First-principles data

We ran PBEsol + dilute-defect thermodynamics on Pt2Al3 in P-3m1 (0.2 at.% excess Pt) (remark: the same calculation in r2SCAN missed its lab check on diffusion in compounds; a lower path may exist) and found that its effective activation energy at 300 °C of diffusion by the Pt vacancy, formation plus migration (along c) is 5.74 eV, its effective activation energy at 300 °C of diffusion by the Al antisite-vacancy pair, formation plus migration (along c) is 9.54 eV, its effective activation energy at 300 °C of diffusion by the Pt antisite-vacancy pair, formation plus migration (along c) is 2.69 eV, its effective activation energy at 300 °C of diffusion by the divacancy, formation plus migration (along c) is 5.44 eV and its effective activation energy at 300 °C of diffusion by the Pt interstitial, formation plus migration (along c) is 3.12 eV.